Computed values

1. Si dangling bond (backed by two Ge and one Si) with added Cl near the interface of HfO2/SiO2 on Si0.75Ge0.25(001) strained to Si, depth 0.6 Å in Si0.75Ge0.25, interface 4 = lower (001) Si0.75Ge0.25 face meeting SiO2: HSE06 (remark: one site in one model; the site was built around H, so may be tight; a lower structure may be missing; not checked against measurements) binding energy E_b referenced to an isolated Cl atom, positive for a bound state, with the defect charge unchanged at 0 3.03 eV, binding energy of Cl in the p-type limit (E_F at the Si0.75Ge0.25 VBM, free-atom reference, positive if bound) 3.03 eV, Cl binding energy E_b (free-atom reference, positive if bound, E_F at Si0.75Ge0.25 midgap) 3.03 eV, binding energy with respect to free atomic chlorine for a Fermi level at the Si0.75Ge0.25 conduction-band edge (positive means favourable) 2.61 eV
2. V_O + Cl near the interface of a-Al2O3 on a-InGaZnO4, d_int = 1.2 Å (in a-Al2O3, from interface #1): HISS (remark: one site in one model; includes a wider rearrangement of the stack; not checked against measurements) binding energy E_b referenced to an isolated Cl atom, positive for a bound state, with the defect charge unchanged at +1 4.09 eV
3. an O vacancy with added Cl near the interface of amorphous SiO2 on amorphous InGaZnO4, 0.7 Å into the amorphous InGaZnO4 from interface 2: r²SCAN (remark: one site in one model; not checked against measurements) binding energy E_b referenced to an isolated Cl atom, positive for a bound state, with the defect charge unchanged at +1 4.57 eV
4. V_O + Cl near the interface of a-HfO2 on a-In2O3, d_int = 2.4 Å (in a-In2O3, from interface #1): r²SCAN (remark: one site in one model; a lower structure may be missing; not checked against measurements) E_b(Cl) at E_F = E_V of a-In2O3 (vs. free Cl atom, E_b > 0 means bound) 0.08 eV, binding energy with respect to atomic Cl (positive = exothermic binding) at E_F = E_V + E_g/2 of amorphous In2O3 0.64 eV, energy released on binding a free Cl atom, with the Fermi level at the conduction-band minimum of amorphous In2O3 1.20 eV
5. a Si dangling bond (backed by three O) with added Cl near the interface of SiO2 on Si(110), 4.3 Å into the amorphous SiO2 from interface 2: HISS (remark: one site in one model; the site was built around H, so may be tight; a lower structure may be missing; not checked against measurements) binding energy E_b referenced to an isolated Cl atom, positive for a bound state, with the defect charge unchanged at 0 4.76 eV, energy gained on binding a free chlorine atom when the Fermi level lies at the valence band maximum of silicon 3.68 eV, chlorine binding energy referenced to the free atom for a Fermi level in the middle of the silicon band gap (positive when bound) 4.38 eV, dissociation energy to release a free Cl atom with the Fermi level at the CBM of Si (positive if bound) 4.76 eV